Calculated properties

## thermal ALD of iridium from cyclopentadienylbis(ethylene)iridium(I) and N2H4 on Ir(211), doses: 10 Pa for 2 s then 100 Pa for 10 s, with 5 s purges
a mean-field microkinetic model on optB88-vdW//rev-vdW-DF2 (worse than guessing on published processes) results
remark: this model missed its lab check; every site acts as a step edge in the model; the precursor already loosens a ligand as it lands; the model has no sink for the precursor's carbon, so any that stays limits growth; no growth of Ir, with solid C favoured; that may be false, as this functional puts deposition too far uphill; not yet steady; a gap in growth may be false, as a full layer can jam in the model
net Ir growth per cycle (200 °C): 0.011 atoms/nm²